{"formula": "Ag3CuIn", "sg": "Pnma", "case": "(100) surface, 3.5 Å film", "xc": "r²SCAN", "work function φ [eV]": 4.17}
{"formula": "Pt4NiCu4", "case": "slab model of the (001) surface, slab thickness of about 7 Å, indexed in the ordered cell, Cu atoms nearest the surface replaced with Au", "xc": "r²SCAN", "remark": "doubtful", "electronic density of states near the Fermi level (within about 0.2 eV) [states/eV per atom]": 0.888}